First-principles data

## Mg<sub>4</sub>Zn<sub>12</sub>Se<sub>15</sub>S (space group Cm, monoclinic)
r2SCANh results
computed electronic band gap E<sub>g</sub> with SOC included: 2.69 eV
calculated density: 4.66 g/cm^3
energy relative to competing phases: 17 meV atom⁻¹

## TiGe<sub>11</sub>N<sub>16</sub> (space group Pm, monoclinic)
r2SCANh results
computed electronic band gap E<sub>g</sub> with SOC included: 3.69 eV
calculated density: 5.13 g/cm^3
energy relative to competing phases: 25 meV atom⁻¹

## Zn<sub>12</sub>WMo<sub>11</sub>O<sub>48</sub> (space group C2, monoclinic)
r2SCANh results
computed electronic band gap E<sub>g</sub> with SOC included: 3.44 eV
calculated density: 5.94 g/cm^3
energy relative to competing phases: 2 meV atom⁻¹

## BaMg28Cd2ZnO32 (space group I4/mmm)
HSE06 hybrid DFT results
computed electronic band gap E<sub>g</sub> with SOC included: 4.51 eV
calculated density: 4.20 g/cm^3
energy relative to competing phases: 111 meV atom⁻¹

## Gd<sub>24</sub>BiGa<sub>7</sub>O<sub>48</sub> (space group Cm, monoclinic)
HSE06 hybrid DFT results
computed electronic band gap E<sub>g</sub> with SOC included: 3.46 eV

## Cd3Zn8SnTe12 (space group P1)
HSEsol results
computed electronic band gap E<sub>g</sub> with SOC included: 1.06 eV
calculated density: 5.75 g/cm^3
energy relative to competing phases: 53 meV atom⁻¹

## Mg<sub>3</sub>CdGa<sub>8</sub>Sn<sub>4</sub>N<sub>16</sub> (space group I-4m2, tetragonal)
r2SCANh results
computed electronic band gap E<sub>g</sub> with SOC included: 1.95 eV
calculated density: 5.91 g/cm^3
energy relative to competing phases: 72 meV atom⁻¹

## Sc<sub>18</sub>Mo<sub>2</sub>PoO<sub>36</sub> (space group P-3, trigonal)
r2SCANh results
computed electronic band gap E<sub>g</sub> with SOC included: 3.40 eV
calculated density: 4.58 g/cm^3
energy relative to competing phases: 13 meV atom⁻¹

## AlB15As8P8 (space group C2)
r2SCANh results
computed electronic band gap E<sub>g</sub> with SOC included: 1.60 eV
calculated density: 4.11 g/cm^3
energy relative to competing phases: 90 meV atom⁻¹

## La12NbSb3O28 (space group C2/m)
r2SCANh results
computed electronic band gap E<sub>g</sub> with SOC included: 4.77 eV
calculated density: 6.50 g/cm^3
energy relative to competing phases: 0 meV atom⁻¹

## SnV<sub>16</sub>Si<sub>7</sub>O<sub>56</sub> (space group R-3, rhombohedral)
HSE06 hybrid DFT results
computed electronic band gap E<sub>g</sub> with SOC included: 3.83 eV

## SrNi<sub>7</sub>Al<sub>16</sub>O<sub>32</sub> (space group C2, monoclinic)
r2SCAN+U results
computed electronic band gap E<sub>g</sub> with SOC included: 3.07 eV

## ordered Ga<sub>1.75</sub>Al<sub>0.25</sub>O<sub>3</sub> (space group P-1, triclinic)
HSE06 hybrid DFT results
computed electronic band gap E<sub>g</sub> with SOC included: 4.38 eV

## In<sub>24</sub>Al<sub>7</sub>SbN<sub>32</sub> (space group P1, triclinic)
HSEsol results
computed electronic band gap E<sub>g</sub> with SOC included: 0.81 eV
calculated density: 6.53 g/cm^3
energy relative to competing phases: 90 meV atom⁻¹

## In<sub>8</sub>As<sub>7</sub>NS<sub>32</sub> (space group I-4, tetragonal)
HSEsol results
computed electronic band gap E<sub>g</sub> with SOC included: 2.68 eV
calculated density: 3.48 g/cm^3
energy relative to competing phases: 145 meV atom⁻¹

## Mg15CdB144N16 (space group R3m)
HSE06 hybrid DFT results
computed electronic band gap E<sub>g</sub> with SOC included: 2.32 eV

## InGa<sub>15</sub>As<sub>12</sub>P<sub>4</sub> (space group R3m, rhombohedral)
r2SCANh results
computed electronic band gap E<sub>g</sub> with SOC included: 1.61 eV
calculated density: 5.09 g/cm^3
energy relative to competing phases: 13 meV atom⁻¹

## YGa31O48 (space group P1)
r2SCANh results
computed electronic band gap E<sub>g</sub> with SOC included: 4.19 eV
calculated density: 6.65 g/cm^3
energy relative to competing phases: 97 meV atom⁻¹

## Cu<sub>10</sub>Hg<sub>3</sub>Cd<sub>2</sub>Sn<sub>5</sub>S<sub>20</sub> (space group C2, monoclinic)
HSE06 hybrid DFT results
computed electronic band gap E<sub>g</sub> with SOC included: 0.82 eV

## Hf<sub>7</sub>SiO<sub>16</sub> (space group Pc, monoclinic)
HSE06 hybrid DFT results
computed electronic band gap E<sub>g</sub> with SOC included: 6.23 eV

## CaPb<sub>15</sub>Zr<sub>16</sub>O<sub>48</sub> (space group Imm2, orthorhombic)
HSE06 hybrid DFT results
computed electronic band gap E<sub>g</sub> with SOC included: 3.74 eV
calculated density: 7.74 g/cm^3
energy relative to competing phases: 50 meV atom⁻¹

## Y<sub>17</sub>Bi<sub>6</sub>GaO<sub>36</sub> (space group P1, triclinic)
r2SCANh results
computed electronic band gap E<sub>g</sub> with SOC included: 3.37 eV
calculated density: 6.22 g/cm^3

## Be<sub>8</sub>Cd<sub>7</sub>PbGe<sub>16</sub>P<sub>32</sub> (space group I-4, tetragonal)
r2SCANh results
computed electronic band gap E<sub>g</sub> with SOC included: 0.48 eV
calculated density: 4.18 g/cm^3
energy relative to competing phases: 75 meV atom⁻¹

## Ga<sub>27</sub>As<sub>26</sub>N (space group P1, triclinic)
HSE06 hybrid DFT results
computed electronic band gap E<sub>g</sub> with SOC included: 0.90 eV
calculated density: 5.28 g/cm^3
energy relative to competing phases: 30 meV atom⁻¹

## Zn12W11SeO48 (space group C2)
r2SCANh results
computed electronic band gap E<sub>g</sub> with SOC included: 3.84 eV
calculated density: 7.80 g/cm^3
energy relative to competing phases: 16 meV atom⁻¹

## Ti<sub>16</sub>Sn<sub>8</sub>O<sub>47</sub>Se (space group Cm, monoclinic)
r2SCANh results
computed electronic band gap E<sub>g</sub> with SOC included: 1.77 eV
calculated density: 5.40 g/cm^3
energy relative to competing phases: 98 meV atom⁻¹

## Ba<sub>16</sub>Cu<sub>15</sub>InO<sub>24</sub> (space group Cm, monoclinic)
r2SCANh results
computed electronic band gap E<sub>g</sub> with SOC included: 1.65 eV
calculated density: 5.07 g/cm^3
energy relative to competing phases: 77 meV atom⁻¹

## YAg<sub>40</sub>Sb<sub>7</sub>S<sub>32</sub> (space group Cm, monoclinic)
r2SCANh results
computed electronic band gap E<sub>g</sub> with SOC included: 1.47 eV
calculated density: 6.10 g/cm^3
energy relative to competing phases: 25 meV atom⁻¹

## Mg16Sn8Ge8SbP31 (space group P1)
r2SCANh results
computed electronic band gap E<sub>g</sub> with SOC included: 2.21 eV
calculated density: 3.30 g/cm^3
energy relative to competing phases: 15 meV atom⁻¹

## (NH4)8(TeBr6)3(TeIBr5) (space group P4mm)
HSE06+D3 results
computed electronic band gap E<sub>g</sub> with SOC included: 2.12 eV
calculated density: 3.63 g/cm^3
energy relative to competing phases: 2 meV atom⁻¹

## YSc<sub>3</sub>O<sub>6</sub> (space group P2<sub>1</sub>/m, monoclinic), temperature: 300, carriers: electrons, doping: 19
r2SCAN's bands with HSE06's correction to the gap (with spin-orbit coupling) results
computed electronic band gap E<sub>g</sub> with SOC included: 4.27 eV

## Ag<sub>7</sub>CuGa<sub>8</sub>Te<sub>8</sub>S<sub>8</sub> (space group P1, triclinic)
HSEsol results
computed electronic band gap E<sub>g</sub> with SOC included: 1.48 eV
calculated density: 5.59 g/cm^3
energy relative to competing phases: 39 meV atom⁻¹